With PBE0, we obtain for AlYO3 in P3m1 a calculated smallest valence-to-conduction band gap at the same k-point of 5.689 eV. Calculations on Cs2AgTaS4 in Fddd with PW91 yield a calculated smallest valence-to-conduction band gap at the same k-point of 2.671 eV.